La-doped, O-deficient tetragonal Hf₀.₅Zr₀.₅O₂ (P42/nmc) with La on 6.25% of cation sites and compensating vacancies on 1.56% of O sites (coherent with the (111) plane of the polar phase at +3% biaxial strain, in its own most stable orientation, one SQS supercell (Hf₁₅Zr₁₅La₂O₆₃)) was studied in DFT (PBEsol) (remark: the same calculation in r2SCAN+rVV10 missed its lab check; the tetragonal cell is distorted, and is tetragonal only on average), where its direction-averaged clamped-strain static permittivity equals 34.6, its out-of-plane static permittivity at fixed strain, fourfold axis about 55° from the film normal equals 33.0, its minimum principal value of the static relative permittivity tensor at fixed strain equals 25.5, its second-largest principal static permittivity at constant strain equals 34.8 and its maximum principal static dielectric constant, strain-clamped equals 43.5.
gallium- and fluorine-doped tetragonal ZrO₂ (space group P42/nmc) with Ga on 6.25% of the cation sites and F on 3.12% of the anion sites (zero external stress, random alloy modelled by one Zr₃₀Ga₂O₆₂F₂ SQS) was studied in DFT-LDA (remark: the same calculation in r2SCAN+rVV10 missed its lab check), where its direction-averaged clamped-strain static permittivity equals 36.2, its minimum principal value of the static relative permittivity tensor at fixed strain equals 20.0, its second-largest principal static permittivity at constant strain equals 41.8 and its maximum principal static dielectric constant, strain-clamped equals 46.9.
Within r2SCAN+rVV10 with PBEsol's Born charges and ε∞, rutile TiO2 with 2 Al for Ti and 1 O vacancy in 8 formula units (one quasi-random cell, stress-free, space group Cm, the ideal rutile cell's axes a ≤ b, single domain at 0 K and fixed strain) (remark: this method missed its lab check; undoped rutile TiO2 comes out much too soft) is found to have a Tr(ε_static)/3 of 40.4, a static κ along the a axis of 43.6, a static dielectric tensor component εbb of 43.6 and a static dielectric tensor component εcc of 34.0.
Within DFT (PBEsol), (Ga, Ta) co-doped monoclinic ZrO₂ (P21/c) with 6.25% Ga and 6.25% Ta on the cation sites (zero external stress, random alloy modelled by one Zr₂₈Ga₂Ta₂O₆₄ SQS) is found to have a direction-averaged clamped-strain static permittivity of 21.1, a minimum principal value of the static relative permittivity tensor at fixed strain of 17.4, a second-largest principal static permittivity at constant strain of 22.1 and a maximum principal static dielectric constant, strain-clamped of 23.9.
t-Hf₀.₅Zr₀.₅O₂ (P42/nmc) (coherent with the (101) plane of the polar phase at +3% biaxial strain, in its own most stable orientation, one SQS supercell (Hf₁₆Zr₁₆O₆₄)) was studied in DFT-LDA (remark: the same calculation in r2SCAN+rVV10 missed its lab check; the tetragonal cell is distorted, and is tetragonal only on average), where its direction-averaged clamped-strain static permittivity equals 28.8, its out-of-plane static permittivity at fixed strain, fourfold axis about 45° from the film normal equals 24.6, its minimum principal value of the static relative permittivity tensor at fixed strain equals 20.3, its second-largest principal static permittivity at constant strain equals 31.0 and its maximum principal static dielectric constant, strain-clamped equals 35.0.
Within r2SCAN+rVV10, Ge-doped tetragonal ZrO₂ (P42/nmc) with 6.25% of the cation sites substituted (coherent with the (111) plane of the polar phase at +1% biaxial strain, in its own most stable orientation, one SQS supercell (Zr₃₀Ge₂O₆₄)) (remark: this method missed its lab check) is found to have a direction-averaged clamped-strain static permittivity of 41.0, an out-of-plane static permittivity at fixed strain, fourfold axis about 55° from the film normal of 32.7, a minimum principal value of the static relative permittivity tensor at fixed strain of 19.0, a second-largest principal static permittivity at constant strain of 41.4 and a maximum principal static dielectric constant, strain-clamped of 62.5.
Within DFT-LDA, the polar Pca2₁ phase of Hf₀.₅Zr₀.₅O₂ with 3.12 cat.% Be and compensating vacancies on 1.56% of O sites (zero external stress, random alloy modelled by one Zr₁₆Hf₁₅BeO₆₃ SQS) is found to have a direction-averaged clamped-strain static permittivity of 22.5, an ε11^S (static, a = long axis) of 19.6, a static relative permittivity εr along the b axis at constant strain of 24.4 and a polar-axis (c) static dielectric constant, strain-clamped of 23.6.
anatase TiO₂:Sn (5 Sn_Ti per 8 f.u.) (single quasirandom P2 supercell at zero stress, a ≤ b along the ideal anatase axes, single-domain state at 0 K with strain held fixed) was studied in DFT-LDA (remark: the same calculation in r2SCAN+rVV10 missed its lab check), where its Tr(ε_static)/3 equals 14.5, its static κ along the a axis equals 15.5, its static dielectric tensor component εbb equals 15.5 and its static dielectric tensor component εcc equals 12.5.
Within DFT (PBEsol), Te-doped m-Hf₀.₅Zr₀.₅O₂ (P21/c), 3.12 cat% Te (zero external stress, random alloy modelled by one Zr₁₆Hf₁₅TeO₆₄ SQS) is found to have a direction-averaged clamped-strain static permittivity of 20.2, a minimum principal value of the static relative permittivity tensor at fixed strain of 16.7, a second-largest principal static permittivity at constant strain of 21.1 and a maximum principal static dielectric constant, strain-clamped of 22.6.
Within DFT (PBEsol), anatase TiO2 with 1 La for Ti and 1 interstitial H in 16 formula units (lowest arrangement found, stress-free, space group Pm, the ideal anatase cell's axes a ≤ b, single domain at 0 K and fixed strain) (remark: the same calculation in r2SCAN+rVV10 missed its lab check) is found to have a Tr(ε_static)/3 of 42.9, a static κ along the a axis of 45.8, a static dielectric tensor component εbb of 55.0 and a static dielectric tensor component εcc of 28.0.
Within HSE06 hybrid DFT, the polar Pca2₁ phase of Hf₀.₅Zr₀.₅O₂ with 6.25 cat.% Lu and 6.25 cat.% Ta (zero external stress, random alloy modelled by one Hf₁₄Zr₁₄Lu₂Ta₂O₆₄ SQS) is found to have a direction-averaged clamped-strain static permittivity of 23.0, an ε11^S (static, a = long axis) of 20.0, a static relative permittivity εr along the b axis at constant strain of 25.2 and a polar-axis (c) static dielectric constant, strain-clamped of 23.9.
Within r2SCAN meta-GGA, vacancy-compensated Tb-doped ZrO₂ (monoclinic, P21/c) with 6.25% Tb on cation sites and 1.56% vacancies on O sites (zero external stress, random alloy modelled by one Zr₃₀Tb₂O₆₃ SQS) is found to have a direction-averaged clamped-strain static permittivity of 19.8, a minimum principal value of the static relative permittivity tensor at fixed strain of 16.8, a second-largest principal static permittivity at constant strain of 20.5 and a maximum principal static dielectric constant, strain-clamped of 22.2.
Within r2SCAN+rVV10, Y/Ta co-doped tetragonal HfO₂ (P42/nmc) with 6.25% Y and 6.25% Ta on the cation sites (zero external stress, random alloy modelled by one Hf₂₈Y₂Ta₂O₆₄ SQS) (remark: this method missed its lab check; the tetragonal cell is distorted, and is tetragonal only on average; functionals disagree widely) is found to have a direction-averaged clamped-strain static permittivity of 41.9, a minimum principal value of the static relative permittivity tensor at fixed strain of 20.0, a second-largest principal static permittivity at constant strain of 49.6 and a maximum principal static dielectric constant, strain-clamped of 56.0.
the polar Pca2₁ phase of HfO₂ with 6.25 cat.% Y and compensating vacancies on 1.56% of O sites ((001) film, 0% epitaxial strain, one Hf₃₀Y₂O₆₃ SQS supercell) was studied in r2SCAN+rVV10 (remark: not checked against measurements), where its direction-averaged clamped-strain static permittivity equals 21.0, its ε⊥ (static, normal to the film plane, fixed strain) equals 22.0, its tr(ε∞)/3 equals 4.67, its ε11^S (static, a = long axis) equals 18.6, its static relative permittivity εr along the b axis at constant strain equals 22.3 and its polar-axis (c) static dielectric constant, strain-clamped equals 22.0.
Within DFT-LDA, polar orthorhombic (Pca21) Hf0.5Zr0.5O2 with Sb on 18.8% of the cation sites and compensating vacancies on 4.69% of the O sites (stress-free, one quasi-random Hf13Zr13Sb6O61 cell) is found to have a direction-averaged clamped-strain static permittivity of 25.3, an ε11^S (static, a = long axis) of 22.9, a static relative permittivity εr along the b axis at constant strain of 26.5 and a polar-axis (c) static dielectric constant, strain-clamped of 26.6.
Within HSE06 hybrid DFT, Yb-doped, O-deficient tetragonal HfO₂ (P42/nmc) with Yb on 18.8% of cation sites and compensating vacancies on 4.69% of O sites (zero external stress, random alloy modelled by one Hf₂₆Yb₆O₆₁ SQS) (remark: the same calculation in r2SCAN+rVV10 missed its lab check; the tetragonal cell is distorted, and is tetragonal only on average; nearer to cubic than to tetragonal) is found to have a direction-averaged clamped-strain static permittivity of 27.5, a minimum principal value of the static relative permittivity tensor at fixed strain of 23.3, a second-largest principal static permittivity at constant strain of 28.2 and a maximum principal static dielectric constant, strain-clamped of 31.1.
polar orthorhombic (Pca21) ZrO2 with Co on 6.25% of the cation sites and compensating vacancies on 3.12% of the O sites (stress-free, one quasi-random Zr30Co2O62 cell) was studied in r2SCAN meta-GGA, where its direction-averaged clamped-strain static permittivity equals 25.6, its ε11^S (static, a = long axis) equals 21.5, its static relative permittivity εr along the b axis at constant strain equals 26.7 and its polar-axis (c) static dielectric constant, strain-clamped equals 28.5.
Within r2SCAN meta-GGA, Hf₀.₅Zr₀.₅O₂ in the monoclinic P21/c phase, Nb substituting on 12.5% of cation sites and N on 6.25% of anion sites (zero external stress, random alloy modelled by one Hf₁₄Zr₁₄Nb₄O₆₀N₄ SQS) is found to have a direction-averaged clamped-strain static permittivity of 21.2, a minimum principal value of the static relative permittivity tensor at fixed strain of 16.7, a second-largest principal static permittivity at constant strain of 22.8 and a maximum principal static dielectric constant, strain-clamped of 24.0.
Within r2SCAN+rVV10, vacancy-compensated Be-doped ZrO₂ (monoclinic, P21/c) with 3.12% Be on cation sites and 1.56% vacancies on O sites (coherent with the (111) plane of the polar phase at 0% biaxial strain, in its own most stable orientation, one SQS supercell (Zr₃₁BeO₆₃)) (remark: not checked against measurements; the monoclinic phase is strongly distorted) is found to have a direction-averaged clamped-strain static permittivity of 28.0, an εr,⊥ (static, clamped), long axis ~55° and twofold axis ~55° to the film's normal, normal within its acute angle of 25.0, a tr(ε∞)/3 of 4.82, a minimum principal value of the static relative permittivity tensor at fixed strain of 18.2, a second-largest principal static permittivity at constant strain of 25.8 and a maximum principal static dielectric constant, strain-clamped of 40.0.
a periodic (111) heterostructure of alternating SrTiO₃ and BaTiO₃ perovskite layers (period of 1 + 3 cation planes, relaxed to zero stress, R3m, pseudocubic frame with a ≤ b ≤ c, mechanically clamped single-domain response at 0 K) was studied in DFT (PBEsol) (remark: the same calculation in r2SCAN+rVV10 missed its lab check; functionals disagree over twofold along one direction; the cell is polar, so this may be a frozen ferroelectric's response; omits the quantum motion that keeps real SrTiO3 non-polar), where its Tr(ε_static)/3 equals 80.8, its out-of-plane static dielectric constant equals 45.9, its static κ along the a axis equals 81.0, its static dielectric tensor component εbb equals 81.0 and its static dielectric tensor component εcc equals 80.4.
Si-doped m-HfO₂ (P21/c), 6.25 cat% Si (coherent with the (111) plane of the polar phase at -2% biaxial strain, in its own most stable orientation, one SQS supercell (Hf₃₀Si₂O₆₄)) was studied in r2SCAN meta-GGA (remark: not checked against measurements; the monoclinic phase is strongly distorted), where its direction-averaged clamped-strain static permittivity equals 20.7, its εr,⊥ (static, clamped), long axis ~55° and twofold axis ~55° to the film's normal, normal within its acute angle equals 19.3, its tr(ε∞)/3 equals 4.47, its minimum principal value of the static relative permittivity tensor at fixed strain equals 14.9, its second-largest principal static permittivity at constant strain equals 20.6 and its maximum principal static dielectric constant, strain-clamped equals 26.8.
Hf-alloyed SrTiO₃ perovskite with 1 Hf on the Ti sublattice per 4 formula units ((001) film coherently strained to SrRuO₃, space group P4, pseudocubic axes a ≤ b, single domain, 0 K, constant strain) was studied in r2SCAN+rVV10 with PBEsol's Born charges and ε∞ (remark: this method missed its lab check; functionals give different space groups; for one orientation of the dopants; the cell is polar, so this may be a frozen ferroelectric's response; omits the quantum motion that keeps real SrTiO3 non-polar), where its Tr(ε_static)/3 equals 301, its total (electronic + ionic) out-of-plane dielectric constant equals 42.9, its static κ along the a axis equals 430, its static dielectric tensor component εbb equals 430 and its static dielectric tensor component εcc equals 42.9.
the P21/c phase of ZrO₂ (film constrained in plane to the (011) net of the polar phase, biaxially strained by 0%, in its own energetically favored orientation) was studied in r2SCAN+rVV10 (remark: not checked against measurements), where its direction-averaged clamped-strain static permittivity equals 24.8, its static permittivity normal to the film (at fixed strain, with its long axis at about 45° to the film's normal, its twofold axis in the film's plane and the normal within its acute angle) equals 21.3, its tr(ε∞)/3 equals 4.89, its minimum principal value of the static relative permittivity tensor at fixed strain equals 17.6, its second-largest principal static permittivity at constant strain equals 26.7 and its maximum principal static dielectric constant, strain-clamped equals 30.1.
vacancy-compensated Sr-doped ZrO₂ (monoclinic, P21/c) with 6.25% Sr on cation sites and 3.12% vacancies on O sites (coherent with the (001) plane of the polar phase at -2% biaxial strain, in its own most stable orientation, one SQS supercell (Zr₃₀Sr₂O₆₂)) was studied in DFT-LDA (remark: not checked against measurements), where its direction-averaged clamped-strain static permittivity equals 19.9, its static ε^S33 in the film frame, long axis along the normal and twofold axis in the plane equals 17.1, its tr(ε∞)/3 equals 5.19, its minimum principal value of the static relative permittivity tensor at fixed strain equals 17.0, its second-largest principal static permittivity at constant strain equals 19.7 and its maximum principal static dielectric constant, strain-clamped equals 23.0.